Calculated properties

compound & symmetry & functional & result \\
\hline
Mn$_{4}$Zn$_{3}$Pd & Im$\bar{3}$m, No. 229 & DFT-LDA & magnetic moment 0.0 Bohr magnetons per atom \\
HfZr$_{2}$TiSe$_{8}$ & P$\bar{4}$2m, No. 111 & DFT (PBEsol) & formation enthalpy -1.0 eV per atom \\